Calculated properties

| Formula | Space group | Case | Functional | Remark | Formation energy [eV] |
|---|---|---|---|---|---|
| Cs2GeSe4 | P-1, No. 2 | neutral interstitial xenon atom (Xe_i), 28-atom cell, from the pure elements | PET-OMAD-S+D3(BJ) (machine-learned potential) | - | 1.69 |
| Zn3Ga3Al | R-3, No. 148 | neutral interstitial helium atom (He_i), 28-atom cell, from the pure elements | PBEsol+D3(BJ) | doubtful: it includes the strain energy of another functional's geometry | 1.97 |
| TaMo3Se6Te2 | Cm, No. 8 | neutral tellurium-on-molybdenum antisite (TeMo) (site 1 of 3), 24-atom cell, from the pure elements | PET-MAD-S 1.6 (machine-learned potential) | doubtful: it includes the strain energy of another functional's geometry | 4.57 |
| B6N3P2As | P3m1, No. 156 | neutral phosphorus-on-boron antisite (PB) (site 5 of 6), 48-atom cell, from the pure elements | DFT (PBEsol) | - | 4.78 |
| NbNi2Sn | Fm-3m, No. 225 | neutral niobium vacancy (VNb), 32-atom cell, from the pure elements | r2SCAN+rVV10 | - | 0.49 |
| Si8C7Ge | F-43m, No. 216 | neutral carbon-on-silicon antisite (CSi) (4-fold site), 64-atom cell, from the pure elements | HSE06 hybrid DFT | doubtful: it includes the strain energy of another functional's geometry | 5.46 |
| NbW3Se5Te3 | P3m1 | neutral W interstitial, 36-atom cell, from the pure elements | HSE06 hybrid DFT | doubtful: it includes the strain energy of another functional's geometry | 3.53 |
| RbBrCl2 | P63/mmc, No. 194 | neutral interstitial krypton atom (Kr_i), 32-atom cell, from the pure elements | r2SCAN meta-GGA | - | 0.03 |
| MnVP2O8F2 | P-1, No. 2 | neutral phosphorus vacancy (Vac_P), 28-atom cell, from the pure elements | N12 | doubtful: it includes the strain energy of another functional's geometry | 10.57 |
| Hf3Pt2PdZnIn2 | Cm, No. 8 | neutral native zinc interstitial (Zn_i), 27-atom cell, from the pure elements | rev-vdW-DF2 | doubtful: it includes the strain energy of another functional's geometry | 2.48 |
| Ca2AgZn4Ge3 | P-4m2, No. 115 | neutral zinc-on-calcium antisite (ZnCa), 30-atom cell, from the pure elements | r2SCAN meta-GGA | - | 2.93 |
| Cu3VS2Te2 | Cmm2 | neutral Cu-on-S antisite, 32-atom cell, from the pure elements | r2SCAN meta-GGA | - | 4.19 |
| Sn2Si5C2Ge5 | P1, No. 1 | neutral germanium-on-tin antisite (GeSn) (next to 4 Ge), 28-atom cell, from the pure elements | PET-OMAD-S (machine-learned potential) | - | -0.49 |
| MgLa4Zn | P4/mmm, No. 123 | neutral zinc vacancy (VZn), 24-atom cell, from the pure elements | DFT-LDA | doubtful: it includes the strain energy of another functional's geometry | 1.21 |
| Sr2CaPbSe4 | P2/m | neutral Ca-on-Pb antisite, 32-atom cell, from the pure elements | DFT (PBEsol) | - | -3.07 |
| Li2SrAsH | Cmcm, No. 63 | neutral native lithium interstitial (Li_i), 40-atom cell, from the pure elements | DFT (PBEsol) | - | 1.63 |
| ZnGaAlSe3Te | P1 | neutral Al-on-Zn antisite, 35-atom cell, from the pure elements | DFT-LDA | doubtful: it includes the strain energy of another functional's geometry | 0.79 |
| Ti3Pt2NiSi3 | P3m1, No. 156 | neutral nickel vacancy (VNi), 36-atom cell, from the pure elements | DFT (PBEsol) | - | 2.57 |
| La3In3Ga | P-1, No. 2 | neutral indium-on-gallium antisite (InGa), 28-atom cell, from the pure elements | DFT (PBEsol) | - | 0.26 |
| TaNbW6 | Cmmm, No. 65 | neutral tungsten-on-tantalum antisite (WTa), 32-atom cell, from the pure elements | DFT (PBEsol) | - | 0.22 |
| MoPtNi4 | F-43m, No. 216 | neutral platinum vacancy (VPt), 24-atom cell, from the pure elements | r2SCAN meta-GGA | - | 2.98 |
| TaCo2Ni | P4/mmm, No. 123 | neutral nickel-on-tantalum antisite (NiTa), 32-atom cell, from the pure elements | SevenNet-0 (machine-learned potential) | - | 1.48 |
| Cd8S2Se5Te | Cm, No. 8 | neutral selenium vacancy (VSe) (site 2 of 5), 32-atom cell, from the pure elements | r2SCAN meta-GGA | - | 2.97 |
| TiSnPt2Se8 | C2/m | neutral Pt-on-Se antisite (site 3 of 4), 24-atom cell, from the pure elements | PET-OMat-S (machine-learned potential) | doubtful: it includes the strain energy of another functional's geometry | 1.18 |